DFT results

compound & symmetry & system & theory & result \\
\hline
ZrSiC2(10-10) slab & P6_3mc & film 14.2 angstroms in thickness & DFT (LDA) & EA 3.27 eV \\
Y2Sc6AlInN10 & P1 & - & r2SCAN+rVV10 & hole effective mass (harmonic mean over directions) 0.549 m_e \\
SiGe & Pm & neutral Ge-on-Si antisite (site 4 of 4), 32-atom cell, Si-rich & DFT-PBEsol & energy of formation -0.04 eV \\
CuLiS(11-20) slab & P6_3/mmc & film 3.9 angstroms in thickness & DFT (r2SCAN) & E_surf 0.51 J/m2 \\